Simulation summary

clean W(110) surface, band of the antisymmetric W-C stretch of C bonded to O and three W (mixed with the skeletal bend at C bonded to O and three W; the lower in wavenumber of 2 such; one mode per cell) at the reacting site after the step Mo(CO)6 → Mo(CO)5* + CO*, 1.1 nm² per periodic cell by rev-vdW-DF2 (remark: such values missed their lab check in r2SCAN+rVV10; the product may have lower forms) → harmonic vibrational frequency 340 1/cm